Calculations on B on Si's site next to Ga on Si's site in 4H-SiC (P63mc) (4H polytype, charge -1, spin 1/2, on the hexagonal site of Si and the hexagonal site of Si, about C1 symmetry, nucleus: C with 3 Si at 1.85 to 1.87 Å and 1 Ga at 1.98 Å, 3.29 Å from the atom with the most spin) with HSE06 hybrid DFT yield a ¹³C Fermi contact term a of 6.44 MHz, a ¹³C anisotropic hyperfine parameter b (A∥ = a + 2b) of 7.06 MHz, an integrated spin magnetization in the atom's Voronoi volume of 0.063 electrons, a spin-up minus spin-down s occupation in the atom's PAW sphere of 0.002 electrons and a site-projected net spin of p character (PAW sphere) of 0.038 electrons.
With rev-vdW-DF2, we obtain for Al(CH3) adsorbed on Al/Rh-terminated RhAl(110) precovered with 8.9 C per nm² (1.01 nm² cell) (remark: the surface itself rearranges; the layer rearranges into a lower form than its reference; may include a further rebuilding of the surface; the layer is metastable) a shortest adsorbate-surface Al-Al bond length of 2.69 Å, a shortest adsorbate-to-substrate Al–Rh bond distance of 2.76 Å, an Al–C bond distance in the adsorbate of 1.96 Å and a C–H bond distance in the adsorbate of 1.10 Å.
Calculations on V_O near the a-HfO2/a-Al2O3 interface (a-Al2O3 side, 1.9 Å from interface 1, site with 3 Al nearest neighbors) with HSE06 hybrid DFT (remark: one site in one model; a metastable level; not converged with the cell's size; a lower structure may be missing; this method missed its lab check; includes rebonding) yield a vertical defect level above the valence band edge of amorphous HfO2, charge state +1 to +2 of 1.18 eV, a relaxation energy after the vertical transition from charge +1 to +2 of 3.14 eV and a ΔQ = (Σ m_i ΔR_i²)^½ between charge states +2 and +1 of 12.8 amu^½ Å.
Calculations on W on Ge's site in Ge4SeS3 (P-1) (an ordered alloy, on the 2i site with 3 S neighbours at a mean 2.44 Å) with DD-RSH-CAM (remark: spin-orbit coupling matters here, and is left out; less sure for a partly filled d or f shell; a charge may not be stable) yield a transition level ε(-1/0) measured from the VBM of 1.09 eV, a transition level ε(-1/0) measured down from the CBM of 0.48 eV, a transition level ε(-2/-1) measured from the VBM of 1.31 eV and a transition level ε(-2/-1) measured down from the CBM of 0.26 eV.
With ωB97M-V//ωB97X-D3(BJ), we obtain for the gas-phase dissociation Ti(OMe)3(OSiMe3)⁺ → Ti(OMe)2(OSiMe3)⁺ + OCH3 (remark: not checked against measurements) an E_diss at 0 K of 1.88 eV.
With HSE06 on r2SCAN geometries, we obtain for Br-substituted In2O3 (Ia-3, 4.17% of the O sublattice, dopant concentration 1.9×10²¹ cm⁻³) (periodic charge-neutral doping, pristine r2SCAN lattice constants, SOC not included) (remark: not checked against measurements) a number of conduction electrons per impurity atom of 1 and a calculated host bandgap before doping of 2.587 eV.
With RPBE on rescaled r2SCAN geometries, we obtain for an excess nitrogen atom in a-Al60Ti40 (in one cell, at the highest saddle of the easiest endless path, with nearby atoms Al 1.90, Al 1.95, Ti 1.95, Ti 2.18 Å away, without zero-point energy) (remark: not checked against measurements; for H in metallic glasses such barriers are mostly above the measured ones; a learned potential made the glass) a permeability activation energy E_Φ per atom referenced to N2(g) of -0.52 eV and a diffusion activation energy E_D of 1.73 eV.
With HSE06 hybrid DFT, we obtain for Al_Si-S_O in α-quartz silicon(IV) oxide (charge +2, spin 1/2, about C1 symmetry, nucleus: O with 2 Si at 1.62 to 1.63 Å, 2.85 Å from the atom with the most spin) a site-projected net spin of p character (PAW sphere) of 0.019 electrons.
Calculations on subsurface interstitial F under the Rh(110) surface (1.6 F atoms/nm², most stable site 2.15 to 4.3 Å deep) with rev-vdW-DF2 yield a F vib. freq. (fixed host, min. of 3 modes) of 387 cm⁻¹, a frequency ν of the second stiffest of the three localized F modes with the host held fixed of 408 cm⁻¹ and a highest of the three vibrational frequencies of F (host atoms fixed) of 485 cm⁻¹.
With DD-RSH-CAM, we obtain for Fe on Zn's site in zinc-blende ZnS (F-43m) a shortest Fe–S bond length, q = +1 of 2.30 Å, an off-centre displacement of the Fe atom at charge +1 of 0.02 Å, a shortest Fe–S bond length, q = 0 of 2.37 Å and an off-centre displacement of the Fe atom at charge 0 of 0.02 Å.
Calculations on BN in the cubic F-43m structure with 3.12% of the B atoms replaced by Mg (2.7×10²¹ cm⁻³) (periodic charge-neutral doping, pristine r2SCAN lattice constants, SOC not included) with r2SCAN meta-GGA (remark: not checked against measurements; its carriers are neither clearly free nor bound; the valence band edge is ill-defined) yield a ΔE_VBM (doped − undoped, lowest sublevel, minority spin) of -0.642 eV, a spectral weight of the lowest-lying minority-spin level derived from the valence-band edge of 28 %, a doping-induced shift of the second-lowest level of the split valence band edge (minority spin) of 0.344 eV and a minority-spin spectral weight of the second-lowest level of the split valence band edge of 69 %.
With HSE06 hybrid DFT, we obtain for F_O-Zr_Y in cubic yttrium sesquioxide (charge +1, spin 1/2, on the Y site with 6 O at a mean 2.28 Å, about C1 symmetry, nucleus: F with 3 Y at 2.29 to 2.42 Å, part of the defect, 2.81 Å from the atom with the most spin) (remark: in a test radical the isotropic part was over 25% off the all-electron value) a smallest-magnitude principal value of the ¹⁹F hyperfine tensor of 128 MHz, a principal fluorine-19 hyperfine coupling of intermediate magnitude of 128 MHz, a principal value of A(¹⁹F) with the largest magnitude of 166 MHz and a core spin-polarization component of the ¹⁹F isotropic HFCC of -5.17 MHz.